Simulation summary

Q: What does rev-vdW-DF2//r2SCAN+rVV10 give for acetic acid adsorbed on hydroxylated α-Al2O3(0001), with 15.3 bridging OH per nm² (coverage 0.73 per nm², intact) (remark: not checked against measurements)?
A: The adsorption energy (negative if bound) is -0.97 eV.

Q: What does r2SCAN+rVV10 give for InMe3 adsorbed on aminated monoclinic HfO2(001), with 3.8 bridging NH2 and 3.8 bridging OH per nm² (0.95 intact molecules per nm²) (remark: not checked against measurements; the surface is metastable, as it has a lower form)?
A: The adsorption energy (negative if bound) is -1.17 eV.